Simulation summary

Compound  Symmetry  Theory  Result  lab value
magnesium germanium arsenide (MgGeAs2)  #122  r2SCAN+rVV10  volumetric mass density 4.20 g cm⁻³; energy relative to competing phases 13 meV per atom; cohesive energy 3.35 eV per atom  -
YMgInS4  #91  r2SCAN+rVV10  volumetric mass density 3.62 g cm⁻³; energy relative to competing phases 37 meV per atom; cohesive energy 4.61 eV per atom  -
manganese disilicide (MnSi2)  #70  r²SCAN  volumetric mass density 5.29 g cm⁻³; energy relative to competing phases 125 meV per atom; cohesive energy 4.30 eV per atom; density of states at the Fermi energy 0.14 per eV per atom  MnSi2 (phase not stated): density 5.24 g/cm³ (286 K)
LiPr2BN2Te2  #5  r2SCAN+rVV10  volumetric mass density 5.48 g cm⁻³; density of states at the Fermi energy 0.343 per eV per atom  -
Mg2NiS2O6F8  C2/m  r2SCAN+rVV10  volumetric mass density 2.98 g cm⁻³; energy relative to competing phases 129 meV per atom; cohesive energy 4.20 eV per atom  -
La2As3S  #11  r²SCAN  volumetric mass density 5.94 g cm⁻³; energy relative to competing phases 118 meV per atom; cohesive energy 4.69 eV per atom; density of states at the Fermi energy 0.39 per eV per atom  -
PdAlTe2  #10  r2SCAN+rVV10  volumetric mass density 6.23 g cm⁻³; energy relative to competing phases 102 meV per atom; cohesive energy 3.73 eV per atom; density of states at the Fermi energy 0.46 per eV per atom  -
danburite (CaSi2B2O8)  -  r²SCAN  volumetric mass density 2.99 g cm⁻³; energy relative to competing phases -13 meV per atom; cohesive energy 6.57 eV per atom  density 3 g/cm³ (danburite, single crystal)
HfZr2Ga  #123  r²SCAN  volumetric mass density 8.82 g cm⁻³; energy relative to competing phases 83 meV per atom; cohesive energy 5.46 eV per atom; density of states at the Fermi energy 0.70 per eV per atom  -
La12Mo11O36  #1  r2SCAN+U  volumetric mass density 6.96 g cm⁻³; energy relative to competing phases 28 meV per atom  -
Sc7ZrNiCuGe6  #2  r²SCAN  volumetric mass density 5.34 g cm⁻³; energy relative to competing phases 107 meV per atom; cohesive energy 4.87 eV per atom; density of states at the Fermi energy 0.69 per eV per atom  -
strontium pyroborate (Sr2B2O5)  #2  r²SCAN  volumetric mass density 3.64 g cm⁻³; energy relative to competing phases 12 meV per atom; cohesive energy 6.37 eV per atom  -
bismuth dioxide (BiO2)  #216  r²SCAN  volumetric mass density 9.28 g cm⁻³; energy relative to competing phases 107 meV per atom; cohesive energy 3.65 eV per atom  -
CuGe7V16O48  P-1  r2SCAN+U  volumetric mass density 4.78 g cm⁻³; energy relative to competing phases 65 meV per atom  -
magnesium indium telluride (MgIn2Te4)  #82  r2SCAN+rVV10  volumetric mass density 5.14 g cm⁻³; energy relative to competing phases -11 meV per atom; cohesive energy 3.03 eV per atom  MgIn2Te4 (β-Cu2HgI4 type, I-42m): density 5.39 g/cm³
Zr5Al13Ge2  #12  r²SCAN  volumetric mass density 4.55 g cm⁻³; energy relative to competing phases 9 meV per atom; cohesive energy 4.65 eV per atom; density of states at the Fermi energy 0.24 per eV per atom  -
Ba2BiV2O7(PO4)  #14  r²SCAN  volumetric mass density 5.22 g cm⁻³; energy relative to competing phases 7 meV per atom; cohesive energy 5.67 eV per atom  -
Hf5Ti2Sn2N6  #164  r²SCAN  volumetric mass density 10.88 g cm⁻³; energy relative to competing phases 47 meV per atom; cohesive energy 6.64 eV per atom; density of states at the Fermi energy 0.29 per eV per atom  -
CdBeSe2  #122  r2SCAN+rVV10  volumetric mass density 5.28 g cm⁻³; energy relative to competing phases 22 meV per atom; cohesive energy 3.46 eV per atom  -
Pt2Cu  #12  r2SCAN+rVV10  volumetric mass density 17.90 g cm⁻³; energy relative to competing phases 14 meV per atom; cohesive energy 5.59 eV per atom; density of states at the Fermi energy 0.71 per eV per atom  -
GeSiS3  #14  r²SCAN  volumetric mass density 2.56 g cm⁻³; energy relative to competing phases 53 meV per atom; cohesive energy 4.01 eV per atom  -
Li3B3C20  Pm-3n  r²SCAN  volumetric mass density 2.99 g cm⁻³; cohesive energy 6.56 eV per atom  -
SrCaU2O8  #10  r²SCAN  volumetric mass density 7.65 g cm⁻³; energy relative to competing phases 5 meV per atom; cohesive energy 6.59 eV per atom  -
Y3AgSiSe7  #173  r2SCAN+rVV10  volumetric mass density 5.69 g cm⁻³; energy relative to competing phases -2 meV per atom; cohesive energy 4.85 eV per atom  -
Mg2InN  #194  r²SCAN  volumetric mass density 4.34 g cm⁻³; energy relative to competing phases 52 meV per atom; cohesive energy 3.22 eV per atom; density of states at the Fermi energy 0.26 per eV per atom  -
CdZnBe3S5  #1  r2SCAN+rVV10  volumetric mass density 3.56 g cm⁻³; energy relative to competing phases 36 meV per atom; cohesive energy 4.06 eV per atom  -
Sc2InO  #63  r2SCAN+rVV10  volumetric mass density 5.29 g cm⁻³; energy relative to competing phases 29 meV per atom; cohesive energy 5.40 eV per atom; density of states at the Fermi energy 0.41 per eV per atom  -
Hf5NbC5  C2/m  r²SCAN  volumetric mass density 11.87 g cm⁻³; energy relative to competing phases 75 meV per atom; cohesive energy 7.86 eV per atom; density of states at the Fermi energy 0.26 per eV per atom  -
RbZr3Te2  #129  rev-vdW-DF2  volumetric mass density 4.87 g cm⁻³; energy relative to competing phases 74 meV per atom; density of states at the Fermi energy 0.60 per eV per atom  -
Pt3CuAl  #63  r²SCAN  volumetric mass density 15.96 g cm⁻³; energy relative to competing phases 12 meV per atom; cohesive energy 5.53 eV per atom; density of states at the Fermi energy 0.38 per eV per atom  -
CuMgBeAlS4  #82  r²SCAN  volumetric mass density 2.87 g cm⁻³; energy relative to competing phases 28 meV per atom; cohesive energy 4.28 eV per atom  -
vanadium(V) oxide (V2O5)  #62  r²SCAN  volumetric mass density 3.35 g cm⁻³; energy relative to competing phases 24 meV per atom; cohesive energy 5.82 eV per atom  V2O5 (Pmmn): cohesive energy 5.68 eV per atom (atomization enthalpy at 298 K, from measured heats, thermochemical cycle); V2O5 (rhombic, Pmmn): density 3.357 g/cm³ (291 K)